{"compound": "interfacial N dangling bond backed by three Ga, with F added, in Al2SiO5/GaN(0001)", "system": "1.2 Å inside GaN from interface 2, Al2SiO5/GaN on the (000-1) N face", "method": "DFT (r2SCAN)", "remark": "one site in one model; shallow levels aren't counted; a lower structure may be missing; the passivant doesn't stay bonded at the defect; the defect moves or rebonds away from this site; the carrier is trapped on other atoms nearby; its depth differs with its charge", "most stable defect charge state with the Fermi energy at the valence-band maximum of GaN [e]": 1, "stable charge state for the Fermi level at the GaN conduction band minimum [e]": -2}
{"compound": "substitutional F on the N site near the interface of Si3N4 on the polar faces of GaN", "system": "3.2 Å inside GaN from interface 1, Si3N4/GaN on the (0001) Ga face", "method": "HISS", "remark": "one site in one model; shallow levels aren't counted", "most stable defect charge state with the Fermi energy at the valence-band maximum of GaN [e]": 2, "stable charge state for the Fermi level at the GaN conduction band minimum [e]": 0.00}
{"compound": "Ga on Si's site near the interface of SiO2 on the polar faces of GaN", "system": "1.3 Å into the amorphous SiO2 from interface 2, the N face, (000-1), of GaN against SiO2, at a site bonded to 1 N + 3 O", "method": "DFT (r2SCAN)", "remark": "one site in one model; shallow levels aren't counted", "most stable defect charge state with the Fermi energy at the valence-band maximum of GaN [e]": 1, "stable charge state for the Fermi level at the GaN conduction band minimum [e]": -1}
{"compound": "N vacancy with added 2 H near the interface of pseudomorphic Al0.25Ga0.75N on GaN(0001)", "system": "1.0 Å into the Al0.25Ga0.75N from interface 1, the Ga face, (0001), of GaN against Al0.25Ga0.75N", "method": "TASK", "remark": "one site in one model; shallow levels aren't counted", "most stable defect charge state with the Fermi energy at the valence-band maximum of GaN [e]": 3, "stable charge state for the Fermi level at the GaN conduction band minimum [e]": -1}
{"compound": "nitrogen vacancy near the interface of (0001)-oriented GaN with HfO2", "system": "GaN side of interface 1, the Ga-face (0001) of GaN facing HfO2, 4.1 Å in, 4 Ga neighbours", "method": "hybrid DFT (HSE06)", "remark": "one site in one model; shallow levels aren't counted", "most stable defect charge state with the Fermi energy at the valence-band maximum of GaN [e]": 3, "stable charge state for the Fermi level at the GaN conduction band minimum [e]": -1}
{"compound": "nitrogen-vacancy–hydrogen complex near the interface of Al2O3-capped GaN(0001)", "system": "6.2 Å inside GaN from interface 2, Al2O3/GaN on the (000-1) N face", "method": "TASK", "remark": "one site in one model; shallow levels aren't counted; the passivant doesn't stay bonded at the defect", "most stable defect charge state with the Fermi energy at the valence-band maximum of GaN [e]": 2, "stable charge state for the Fermi level at the GaN conduction band minimum [e]": 0.00}